[a learned potential, harmonic, on a structure that the potential relaxed and DFT didn't] Rh4Pt4Si3B in P-43m, element: B: lowest zone-center optical phonon frequency (MLIP, imaginary shown as negative) = 59 cm-1, ML-potential frequency of the top Gamma-point phonon excluding the LO shift = 419 cm-1, lowest phonon frequency at cell-doubling wavevectors from a machine-learning potential (negative if imaginary) = 39 cm-1, MLIP minimum phonon frequency ω_min (negative if imaginary, otherwise 0) = 0 cm-1, phonon ω_max (MLIP) = 419 cm-1, MLIP-predicted mean phonon wavenumber = 221 cm-1
[r2SCAN meta-GGA] BaCe2O2Te2 in I4/mmm: rigidity modulus = 29 GPa, Young's modulus = 75 GPa